gas-phase reaction MoOF4 + cyclo[OSiH2OSiH2OSiH2OSiH2] → MoO(OSiH2OSiH2OSiH2OSiH2F)F3, second reactant: a molecular model of a siloxane ring of four Si; surface modeled: silica | ωB97X-D3(BJ) | r(Mo–F) of the reacting bond in the first reactant: 1.84 Å | Mayer bond order (MBO) of the reactive Mo–F bond in the first reactant: 0.90 | Hirshfeld partial charge on the Mo atom of the first reactant: 1.13 e | Si–O bond length (reacting bond, second reactant): 1.63 Å | second-reactant Mayer bond order for the Si–O bond that undergoes reaction: 1.12 | second reactant's Hirshfeld charge on the reaction-site silicon atom: 0.5 e
the second transition state in the aqueous cleavage of the Si-Sn bond of Si(OH)3-SnH3 (a cluster model of SiGeSn) by water, 3 further explicit waters, in pure water, associative path; at this point: Si-Sn breaks | ωB97M-V/SMD//B3LYP-D4 | bond order (Wiberg) of the Si–Sn linkage to the departing fragment: 0.37 | IAO atomic charge at the Si centre: 1.80 e | intrinsic atomic orbital (IAO) charge of the departing tin: -0.04 e
W (tungsten) [Im-3m], freestanding NW (wire axis ∥ [111], D = 0.61 nm), periodic cell containing 5 atoms | PBEsol on rescaled r²SCAN geometries (remark: this method missed its lab check on elements' work functions) | workfunction ϕ: 4.39 eV
gas-phase dissociative ionization e⁻ + BMe2(NH2) → BMe2⁺ + NH2 + 2 e⁻ | r²SCAN-D4//ωB97X-D3(BJ) (remark: not checked against measurements) | thermochemical threshold at 0 K: 11.60 eV
Zr-substituted perovskite BaTiO3 (6 Zr on Ti sites per 8 formula units), one quasi-random atomic arrangement, vanishing stress tensor, symmetry P4mm, pseudo-cubic axes a, b, c from shortest to longest | PBEsol on r²SCAN+rVV10 geometries (remark: this method missed its lab check; its symmetry isn't settled) | ε_∞,aa: 5.19 | optical dielectric constant along the b axis: 5.19 | electronic (ion-clamped) permittivity along c: 5.01
amorphous In-Ga oxide (In:Ga = 1:1), O atom (of a hydroxyl; neighbours Ga at 1.93 Å (which has 5 O), In at 2.12 Å (5 O); H at 0.993 Å; 0.99 Å from the defect) at interstitial H (charge +1; as a hydroxyl; nearest metals Ga at 2.4 Å, In at 2.6 Å, In at 2.6 Å, In at 2.9 Å and In at 3.2 Å) | r2SCAN (remark: such values missed their lab check; a learned potential made the glass) | oxygen-17 quadrupolar coupling C_Q: 6.34 MHz | quadrupolar asymmetry parameter η_Q: 0.51
gas-phase reaction ReO3(OiPr) → ReO3(OH) + propene | ωB97M-V//PBE0-D3(BJ) (remark: not checked against measurements) | reaction enthalpy ΔH_r at T = 298 K: 81.9 kJ/mol | free energy change ΔG for the reaction at 298 K, 1 bar: 29 kJ/mol | free energy change ΔG for the reaction at 500 K, 1 bar: -10 kJ/mol | free energy change ΔG for the reaction at 700 K, 1 bar: -49 kJ/mol
cubic aluminum antimonide, Ge-for-Al substitution, optimal growth conditions for doping, Ge at 0 eV and Al at -0.48 eV on a chemical-potential scale where the pure elements are 0 | r²SCAN+rVV10 with HSE06 band edges (remark: the defect may not keep this charge in a larger cell; not checked against measurements) | defect formation energy at the valence band maximum (q = -2): 4.93 eV
dissociative attachment of a free electron to NbO(OH)2 (gas phase, products Nb(OH)2⁻ and O) | B2GP-PLYP-D3(BJ)//ωB97X-D3(BJ) (remark: not checked against measurements; spin-contaminated) | thermochemical threshold at 0 K: 7.07 eV
neutral Ga atom interacting with a neutral Kr atom in vacuum, head-on approach along the lowest potential curve found, at the stated c.m. energy | scalar-relativistic Hartree-Fock (remark: not checked against measurements) | minimum internuclear distance at a collision energy of 1000 eV: 0.603 Å | minimum internuclear distance at a collision energy of 3000 eV: 0.4191 Å
an extra Ti atom in amorphous Ta50C25N25, relaxed from the largest voids, mean over sites | RPBE on r²SCAN geometries (remark: the same calculation in r2SCAN missed its lab check; a learned potential made the glass; a lower path may be missing; the glass settled further at some sites; single hops understate the barrier to diffusion) | smallest single-jump activation barrier: 2.04 eV | E_sol at the TS of the minimum-barrier hop (vs. bulk Ti): 0.84 eV
polar orthorhombic (Pca21) HfO2 with Mo on 6.25% of the cation sites and compensating vacancies on 3.12% of the cation sites, stress-free, one quasi-random Hf29Mo2O64 cell, single domain, axis 1 the long one and 3 along the polarization as counted from fluorite | PBEsol (remark: not checked against measurements) | piezoelectric charge constant d33: -2.4 pm/V | piezoelectric charge constant d31: -5.8 pm/V | piezoelectric charge constant d32: -1.8 pm/V | piezoelectric charge constant d15: -3.9 pm/V | piezoelectric charge constant d24: 7.0 pm/V | piezoelectric strain coefficient d33,f of a laterally clamped film, along c: -4.59 pm/V